Calculated properties

According to GGA-PBEsol, a neutral Mn vacancy (14-fold site) in TiMn12 (C2/m) (26-atom cell) has a largest shift of a host atom of 0.088 Å.
According to r²SCAN, the neutral carbon interstitial (Cᵢ) in Ni₆In₂BiSb (P-6m2, hexagonal) (supercell of 30 atoms) has a largest shift of a host atom of 1.970 Å.
According to GGA-PBEsol, the neutral hydrogen interstitial (Hᵢ) in TlGeSbBr₆ (P312, trigonal) (supercell of 27 atoms) has a largest shift of a host atom of 0.070 Å.
According to r²SCAN, a neutral H interstitial in LiTcF6 (Fm-3m) (32-atom cell) has a largest shift of a host atom of 0.038 Å.
According to r²SCAN, a neutral Li interstitial in CsSrF3 (R-3c) (30-atom cell) has a largest shift of a host atom of 1.171 Å.
According to r²SCAN, neutral interstitial tin (Snᵢ) in InAuNiSn (P3m1, trigonal) (supercell of 36 atoms) has a largest shift of a host atom of 2.497 Å.
According to r²SCAN, neutral interstitial titanium (Tiᵢ) in Ti₅Mo₃N₄ (Pmm2, orthorhombic) (supercell of 24 atoms) has a largest shift of a host atom of 1.028 Å.
According to r²SCAN, a neutral missing yttrium atom (v_Y) in yttrium selenide fluoride (P4/nmm, tetragonal) (supercell of 24 atoms) has a largest shift of a host atom of 0.236 Å.
At the r²SCAN level, a neutral N interstitial in KH2N (P21212) (32-atom cell) shows a largest shift of a host atom of 1.002 Å.
According to r²SCAN, the neutral carbon interstitial (Cᵢ) in Mn₆N (C2/m, monoclinic) (supercell of 28 atoms) has a largest shift of a host atom of 0.138 Å.
According to r²SCAN, neutral interstitial iodine (Iᵢ) in Sr₂TlInI₆ (R3, rhombohedral) (supercell of 30 atoms) has a largest shift of a host atom of 1.805 Å.
At the r²SCAN level, the neutral oxygen interstitial (Oᵢ) in Ba₂SrAu₆ (P-31m, trigonal) (supercell of 27 atoms) shows a largest shift of a host atom of 0.662 Å.
According to r²SCAN, a neutral O vacancy (site 2 of 5) in Li2UMo2O10 (P-1) (30-atom cell) has a largest shift of a host atom of 0.356 Å.
At the GGA-PBEsol level, a neutral missing oxygen atom (v_O) (site 3 of 3) in CaMoSiO₅ (C2/c, monoclinic) (supercell of 32 atoms) shows a largest shift of a host atom of 0.343 Å.
According to r²SCAN, the neutral krypton interstitial (Krᵢ) in Ba₂Ag₄BiAs₃ (P-4m2, tetragonal) (supercell of 30 atoms) has a largest shift of a host atom of 1.390 Å.
According to r²SCAN, the neutral nitrogen interstitial (Nᵢ) in HfTa₄Nb₂C₇ (C2/m, monoclinic) (supercell of 28 atoms) has a largest shift of a host atom of 0.192 Å.
At the r²SCAN level, a neutral missing fluorine atom (v_F) (site 3 of 4) in InNH₅OF₄ (P-1, triclinic) (supercell of 24 atoms) (remark: doubtful) shows a largest shift of a host atom of 0.832 Å.
According to r²SCAN, a neutral missing gallium atom (v_Ga) (site 2 of 3) in Ca₅Ga₃ (Fmmm, orthorhombic) (supercell of 32 atoms) has a largest shift of a host atom of 0.164 Å.
At the r²SCAN level, a neutral Ca interstitial in Ca5InGa2 (Fmmm) (32-atom cell) shows a largest shift of a host atom of 0.564 Å.
At the r²SCAN level, the neutral copper interstitial (Cuᵢ) in Sn₂Si₅CGe₆ (P1, triclinic) (supercell of 28 atoms) shows a largest shift of a host atom of 1.262 Å.
At the r²SCAN level, a neutral Ag vacancy in PtPd9Ag2 (P4/mmm) (24-atom cell) shows a largest shift of a host atom of 0.078 Å.
At the r²SCAN level, a neutral Cu interstitial in In6AlAs5Sb2 (P1) (28-atom cell) shows a largest shift of a host atom of 0.099 Å.
According to r²SCAN, the neutral nitrogen interstitial (Nᵢ) in Ca₂Cu₃AlGe₄ (P-4m2, tetragonal) (supercell of 30 atoms) has a largest shift of a host atom of 0.386 Å.
At the r²SCAN level, neutral interstitial bismuth (Biᵢ) in ScZrBi (I4/mmm, tetragonal) (supercell of 30 atoms) shows a largest shift of a host atom of 0.650 Å.
According to r²SCAN, a neutral Sr interstitial in Ba5Sr4 (I4/mmm) (27-atom cell) has a largest shift of a host atom of 2.278 Å.
According to r²SCAN, the neutral carbon interstitial (Cᵢ) in ScCoNiGe₂ (I-4m2, tetragonal) (supercell of 25 atoms) has a largest shift of a host atom of 0.240 Å.
According to r²SCAN, neutral interstitial potassium (Kᵢ) in K₂PdNiH₆ (P-3m1, trigonal) (supercell of 30 atoms) has a largest shift of a host atom of 1.439 Å.
At the r²SCAN level, neutral interstitial platinum (Ptᵢ) in TiPt₃Si₆ (P3m1, trigonal) (supercell of 30 atoms) shows a largest shift of a host atom of 0.362 Å.
At the r²SCAN level, a neutral Mg interstitial in Sr2MgAg3Bi4 (P-4m2) (30-atom cell) shows a largest shift of a host atom of 0.688 Å.
At the r²SCAN level, the neutral hydrogen interstitial (Hᵢ) in PdPbF₆ (R-3m, rhombohedral) (supercell of 32 atoms) shows a largest shift of a host atom of 0.473 Å.
According to r²SCAN, the neutral lithium interstitial (Liᵢ) in Ni₄ZnO₈ (R-3m, rhombohedral) (supercell of 26 atoms) (remark: not the ground state) has a largest shift of a host atom of 0.163 Å.
According to r²SCAN, a neutral Li interstitial in Si5Ge3Sn2 (Imm2) (30-atom cell) has a largest shift of a host atom of 0.058 Å.